Simulation summary

wurtzite aluminium nitride (P6$_{3}$mc, No. 186), yttrium–zinc defect pair (YAl–ZnAl), charge 0, spin 1/2, about Cs symmetry, nucleus: Al with 4 N at 1.85 to 1.91 Å, 3.38 Å from the atom with the most spin, mean of 2 alike / r2SCAN on HSE06 geometries (remark: the sign means little, as η is near 1) / e²qQ/h of ²⁷Al: 3.17 MHz